Calculated properties

lone Mg adatom at a square-microfaceted A step on Pt(111) by PBEsol => energy at the step's foot relative to the terrace -0.952 eV
single Ir atom adsorbed at a close-packed step of Ni(100) by r2SCAN+rVV10 (remark: the adatom is metastable, as it's lower once it enters or rearranges the surface) => energy at the step's foot relative to the terrace -0.383 eV
lone Fe adatom at a square-microfaceted A step on Os(0001) by PBEsol => energy at the step's foot relative to the terrace -1.182 eV
lone Sb adatom at a square-microfaceted A step on Al(111) by RPBE => energy at the step's foot relative to the terrace -0.198 eV
lone Mg adatom at a square-microfaceted A step on Ti(0001) by r2SCAN+rVV10 => energy at the step's foot relative to the terrace -0.218 eV
lone Co adatom at a square-microfaceted A step on Zr(0001) by PBEsol (remark: functionals disagree on its spin) => energy at the step's foot relative to the terrace -0.833 eV
single W atom adsorbed at a close-packed step of V(110) by RPBE (remark: the adatom is metastable, as it's lower once it enters or rearranges the surface) => energy at the step's foot relative to the terrace -0.991 eV
a single Fe adatom at an A step (with a square microfacet) of Au(111) by RPBE (remark: the adatom is metastable, as it's lower once it enters or rearranges the surface) => energy at the step's foot relative to the terrace -0.700 eV
lone Bi adatom at a square-microfaceted A step on Ag(111) by RPBE => energy at the step's foot relative to the terrace -0.644 eV
lone Fe adatom at a square-microfaceted A step on Hf(0001) by r2SCAN+rVV10 (remark: functionals disagree on its spin; the slab's magnetism may be an artefact) => energy at the step's foot relative to the terrace -0.830 eV
single Bi atom adsorbed at a close-packed step of Ta(110) by RPBE => energy at the step's foot relative to the terrace -0.554 eV
a single Zn adatom at an A step (with a square microfacet) of Ir(111) by RPBE => energy at the step's foot relative to the terrace -0.914 eV